r2SCAN+rVV10 gives the band of the Si-O stretch of O bonded to Hf and Si (one mode per cell) at the reacting site after the step HfCl4 → HfCl3* + Cl* on bare α-quartz SiO₂(0001), closed by siloxane bridges (1.4 nm² cell) (remark: not checked against measurements; the product may have lower forms) an infrared band strength per cell for out-of-plane polarisation of 210 km/mol.

rev-vdW-DF2 predicts that the reaction 1/2 [ScCl3]2(g) + SiCl4(g) + 7/2 H2(g) → ScSi(s) + 7 HCl(g) (remark: this method missed its lab check, putting depositions too far uphill) has a reaction energy without zero-point or thermal corrections of 6.54 eV, a Gibbs free energy of reaction at 200 °C and 1 bar partial pressure of each gas of 5.14 eV, a Gibbs free energy of reaction at 300 °C and 1 bar partial pressure of each gas of 4.85 eV and a Gibbs free energy of reaction at 400 °C and 1 bar partial pressure of each gas of 4.56 eV.

r2SCAN gives an O atom (bonded to 4 Zn; 2.24 Å from the defect) at an O vacancy holding two H (charge +2; as one H on metal and a hydroxyl; the missing O was bonded to 1 Ga and 3 Zn; nearest metals Ga at 1.7 Å, Zn at 2.1 Å, Zn at 2.1 Å, Zn at 2.3 Å and Zn at 3.4 Å) in amorphous GaZnO_x (Ga/Zn = 1/5) (remark: such values missed their lab check; a learned potential made the glass; the sign means little, as η is near 1) a ¹⁷O quadrupolar coupling constant C_Q of 2.26 MHz and an asymmetry parameter of the nuclear quadrupole interaction of 0.91.

r2SCAN-D4//ωB97X-D3(BJ) predicts that the oxidative addition of Si₂H₆ to Ir(hfac)(CO)₂ in the gas phase, giving Ir(SiH₃)₂(hfac)(CO)₂ (hfac: hexafluoroacetylacetonate) (remark: the same calculation in ωB97M-V missed its lab check on transition metals' reaction enthalpies) has a ΔHr(T = 298 K) of -66.7 kJ mol⁻¹.

r2SCAN+rVV10 gives a gain peak (mostly the O-H stretch of hydrogen-bonded OH bonded to two Al and Ru; the lower in wavenumber of 2 such) in the infrared difference spectrum (after less before, reacting groups only, field normal to the surface, 20 cm-1 line width) of the step O-H* + Ru(EtCp)2 → O-Ru(EtCp)* + EtCpH on hydroxylated α-Al₂O₃(0001) surface with 15.3 bridging OH groups per nm² (1.4 nm² cell) (remark: not checked against measurements; the product may have lower forms) a height-matched single-line IR intensity gained per simulation cell of 8.2 km/mol.

RPBE//rev-vdW-DF2 gives SiHF₃* → SiF₃* + H* on Co/Si-terminated CoSi₂(110) (remark: not checked against measurements) a reaction energy with each species adsorbed separately of -0.45 eV.

optB88-vdW//rev-vdW-DF2 predicts that WCl₅_ad on the Si termination of tetragonal WSi₂(112) already bearing W adatoms at an areal density of 18.5 nm⁻² (1.24 nm² cell) (remark: the same calculation in rev-vdW-DF2 missed its lab check on clean surfaces; an adsorbed state may be short-lived; it may split as it lands; the layer is metastable) has a binding energy to the surface (negative if bound) of -7.91 eV and a shift in adsorption energy vs. the clean surface (positive if weaker) of -5.02 eV.

rev-vdW-DF2 gives the reaction Ni(iPr-dad)2(g) + Al(C2H5)3(g) → NiAl(s) + 2 iPr-dad(g) + 3/2 C2H4(g) + 3/2 C2H6(g) (iPr-dad: 1,4-diisopropyl-1,4-diazabutadiene) (remark: this method missed its lab check, putting depositions too far uphill) a reaction energy without zero-point or thermal corrections of -0.29 eV, a Gibbs free energy of reaction at 200 °C and 1 bar partial pressure of each gas of -2.65 eV, a Gibbs free energy of reaction at 300 °C and 1 bar partial pressure of each gas of -3.11 eV and a Gibbs free energy of reaction at 400 °C and 1 bar partial pressure of each gas of -3.56 eV.

r2SCAN with a full core hole gives an O atom (neighbours In at 2.01 Å (which has 4 O), In at 2.07 Å (6 O), In at 2.14 Å (5 O)) in amorphous InZnO_x (In/Zn = 2/1) (defect-free, quenched sample 2, 1 eV broadening, energy scale calibrated to ZnO's measured peak) (remark: not checked against measurements; a learned potential made the glass) an oxygen K-edge photoabsorption cross section at peak 1 of 3 of 0.85 Mb, an O K-edge XANES peak height (absolute cross section, 2nd of 3 peaks) of 0.71 Mb and an O K-edge XANES intensity at the top of peak 3 of 3 (as a cross section) of 0.63 Mb.

HSE06 predicts that N_O near the a-Al₂O₃/a-InGaZnO₄ interface (0.4 Å into the amorphous Al2O3 from interface 2, at a site bonded to 2 Al + 2 In) (remark: one site in one model; a metastable level; includes a wider rearrangement of the stack; not converged with the cell's size; an unsure charge correction; this method missed its lab check) has a thermodynamic transition level ε(+4/+3) relative to the valence band maximum of amorphous InGaZnO₄ of 2.22 eV, a depth of the (+4/+3) defect level below the conduction band edge of amorphous InGaZnO₄ of 0.40 eV, a thermodynamic transition level ε(+4/+3) relative to the valence band maximum of amorphous Al₂O₃ of 2.07 eV and a depth of the (+4/+3) defect level below the conduction band edge of amorphous Al₂O₃ of 3.36 eV.

DD-PBE0 on HSE06 geometries gives an In substitutional on Hf paired with a Nb substitutional on Hf (InHf–NbHf) in monoclinic HfO₂ [P2₁/c, No. 14] (charge +1, spin 1/2, about C1 symmetry, nucleus: Hf with 7 O at 2.04 to 2.23 Å, 2.23 Å from the atom with the most spin) a site spin magnetisation (Voronoi-cell integration) of -0.012 electrons.

r2SCAN on HSE06 geometries predicts that C on N's site next to a vacancy of B in h-BN [P63/mmc] (at the measured lattice, charge -1, spin 1/2, about C1 symmetry, nucleus: B with 3 N at 1.42 to 1.47 Å, 2.4 Å from the atom with the most spin) (remark: a lower, rearranged state exists; in a test radical the isotropic part was over 25% off the all-electron value) has an isotropic ¹¹B hyperfine coupling constant of 1.51 MHz and a ¹¹B anisotropic hyperfine constant b (A∥ = a + 2b) of 1.65 MHz.

HSE06+D3(BJ)//r2SCAN+rVV10 predicts that an isolated Fe adatom on the bare GaN(101̄0) surface (remark: the same calculation in r2SCAN+rVV10 missed its lab check on metal adatoms; the adatom is metastable, as it's lower once it enters or rearranges the surface) has an adsorption energy relative to the free atom (negative = bound) of -2.544 eV.

PBEsol on HSE06 geometries predicts that Tc on Zr's site in monoclinic ZrO2 [P21/c] (charge -1, spin 1, about C1 symmetry, nucleus: Zr with 7 O at 2.06 to 2.28 Å, 3.34 Å from the atom with the most spin) has a site spin magnetisation (Voronoi-cell integration) of 0.008 electrons.

r2SCAN ΔSCF on r2SCAN+rVV10 geometries gives a C atom (in C7H12HfNO; bonded to H, 2 C and Hf; one of 5 alike) of the adsorbed product of the step O-Hf(C5H5)(NMe2)2* + H2O → O-Hf(C5H5)(NMe2)(OH)* + HNMe2 (earlier: HfCp(NMe2)3 binds at O-H and loses NMe2 as HNMe2) on hydroxylated hexagonal La2O3(0001), with 10.0 OH per nm² (coverage 0.83 per nm²) (remark: not checked against measurements; one of several forms of this termination; the surface is metastable, as it has a lower form; the product may have lower forms; a little less sure, as it converged slowly) a BE(C 1s) − BE(C 1s of C bonded to H, 2 C and Hf in gaseous HfCp(NMe2)3) of -1.54 eV and a final-state (screening) contribution to the C 1s core-level binding-energy shift relative to C bonded to H, 2 C and Hf in gaseous HfCp(NMe2)3 of -0.81 eV.

r2SCAN+rVV10 predicts that the band of the skeletal bend at N bonded to two C and two Ir (mixed with the rock of CH3 bonded to N; the highest in wavenumber of 3 such; one mode per cell) at the reacting site before the step SiMe3* → SiMe2* + Me* (earlier: SiMe3(NMe2) dissociates at its bond to NMe2) on bare Ir(111) (1.0 nm² cell) (remark: such values missed their lab check in r2SCAN+rVV10) has a harmonic frequency of 536 cm⁻¹ and a vibrational wavenumber in the harmonic approximation with hydrogen exchanged for deuterium of 455 cm⁻¹.